Simulation summary

r²SCAN+rVV10 gives the reaction Ni(dmap)2 → C10H23N2NiO2* + H* (by C-H scission; Ni(dmap)2 = bis(1-dimethylamino-2-propoxo)nickel) on bare Ru(0001) (1.57 nm² cell) a QTAIM charge of the reacting Ru atom at the transition state of 0.05 e, a QTAIM charge of the reacting C atom at the transition state of 0.13 e and a QTAIM charge of the reacting H atom at the transition state of -0.01 e.